Computed values

## alpha-cristobalite SiO2 (101) surface, single silanol coverage 4.9 /nm², reaction O-H* + MgCp2 → O-Mg(C5H5)* + CpH (first ligand exchange), 1.63 nm² cell
rev-vdW-DF2//r2SCAN+rVV10 results
remark: r2SCAN+rVV10 missed its lab check on barriers
Ea (relative to the adsorbed state): 0.30 eV
apparent activation energy (TS relative to the separated reactants): -0.43 eV
reverse reaction barrier relative to the adsorbed product state: 0.55 eV
overall reaction barrier, maximum energy rise from any state to a subsequent state, including product desorption: 0.58 eV

## Si(100)-(2×1), with one H on each dimer atom, reaction Si-H* + SiH4 → Si-SiH3* + H2 (ligand exchange on a hydrogen-ended surface), 1.18 nm² cell
rev-vdW-DF2//r2SCAN+rVV10 results
remark: not checked against measurements
forward barrier from the adsorbed state: 2.41 eV
ΔE‡ relative to separated reactants: 2.19 eV
reverse barrier height measured from the adsorbed product state: 2.46 eV
effective barrier with desorption included (largest climb from any state to a later one along the reaction path): 2.41 eV